According to r²SCAN+rVV10, a substrate-free Hf₀.₅Zr₀.₅O₂ film with a thickness of 7 cation layers, cut parallel to the (001) plane of the polar Pca21 crystal (bulk polarization along c, layer-by-layer Hf/Zr ordering, no adsorbates, face labels follow the as-cut polarization) (remark: not checked against measurements; the film left that phase as it relaxed, and what it became depends on the search) has a mean bond length in cation layer 7 (counted from the polarization's positive face) of 2.060 Å.